Computed values

According to PBEsol, Cl₅MnTl₃ (space group I4/mcm) (remark: without LO-TO splitting) has a highest zone-center phonon frequency of 298 cm-1.
According to MACE-MPA-0 (machine-learned potential), AlBi₃O (space group Pm-3m) (remark: without LO-TO splitting) has a highest zone-center phonon frequency of 147 cm-1.
According to HSE06, Mn4C (space group Pm-3m) (remark: doubtful; without LO-TO splitting) has a highest zone-center phonon frequency of 540 cm-1.
According to PET-OMat-S (machine-learned potential), Mg5Hg2Se7 (space group R3m) (remark: without LO-TO splitting) has a highest zone-center phonon frequency of 304 cm-1.
According to PET-OMat-S (machine-learned potential), Cu₂S₂SnTe (space group Imm2) (remark: without LO-TO splitting) has a highest zone-center phonon frequency of 304 cm-1.
According to MEAM (force field), Fe₃Mn (space group P2/m) (remark: without LO-TO splitting) has a highest zone-center phonon frequency of 272 cm-1.
According to PET-MAD-S 1.6 (machine-learned potential), AuCu₂GaSe₄ (space group I-42m) (remark: without LO-TO splitting) has a highest zone-center phonon frequency of 240 cm-1.
According to PET-OMat-S (machine-learned potential), Al₈Cu₄Zr (space group I4/mmm) (remark: without LO-TO splitting) has a highest zone-center phonon frequency of 405 cm-1.
According to PET-OMat-S (machine-learned potential), NbNiRuSi₃ (space group R3m) (remark: without LO-TO splitting) has a highest zone-center phonon frequency of 322 cm-1.
At the SevenNet-l3i5 (machine-learned potential) level, VRh7 (space group P-6m2) (remark: without LO-TO splitting) shows a highest zone-center phonon frequency of 239 cm-1.
According to r2SCAN, Cr₂FeGaN (space group P4/mmm) (remark: doubtful; without LO-TO splitting) has a highest zone-center phonon frequency of 679 cm-1.
According to optB88-vdW, BrHIY (space group P-3m1) (remark: without LO-TO splitting) has a highest zone-center phonon frequency of 1021 cm-1.
According to MACE-MPA-0+D3(BJ) (machine-learned potential), AlGaS₂Se (space group Cmc2₁) (remark: without LO-TO splitting) has a highest zone-center phonon frequency of 383 cm-1.
At the PBEsol level, Sr3TiSiO7 (space group I4mm) (remark: without LO-TO splitting) shows a highest zone-center phonon frequency of 744 cm-1.
At the PET-MAD-S 1.6 (machine-learned potential) level, Sn3ZnTe4 (space group R-3m) (remark: without LO-TO splitting) shows a highest zone-center phonon frequency of 131 cm-1.
At the SevenNet-l3i5 (machine-learned potential) level, InLa₄Pd₅ (space group P4/mmm) (remark: without LO-TO splitting) shows a highest zone-center phonon frequency of 129 cm-1.
At the SevenNet-0 (machine-learned potential) level, F₂I₂MgRb₂ (space group I4/mmm) (remark: without LO-TO splitting) shows a highest zone-center phonon frequency of 262 cm-1.
According to PBEsol, Pb₄Se₅Sn₂Te (space group P3m1) (remark: without LO-TO splitting) has a highest zone-center phonon frequency of 152 cm-1.
At the HSE06+D3(BJ) level, C18H10S2 (space group P21/c) (remark: without LO-TO splitting) shows a highest zone-center phonon frequency of 3232 cm-1.
At the HSE06 level, Al₂C₂Ta (space group Immm) (remark: without LO-TO splitting) shows a highest zone-center phonon frequency of 709 cm-1.
At the PET-MAD-S 1.6 (machine-learned potential) level, Pd7Al (space group P-1) (remark: without LO-TO splitting) shows a highest zone-center phonon frequency of 236 cm-1.
According to PBEsol, CaHgKSb (space group P-43m) (remark: without LO-TO splitting) has a highest zone-center phonon frequency of 204 cm-1.
At the GFN1-xTB (tight binding) level, an atomically thin sheet of B₂NP (remark: without LO-TO splitting) shows a highest zone-center phonon frequency of 1087 cm-1.
At the MACE-MPA-0 (machine-learned potential) level, Al₅CoCu₄ (space group C2/m) (remark: without LO-TO splitting) shows a highest zone-center phonon frequency of 376 cm-1.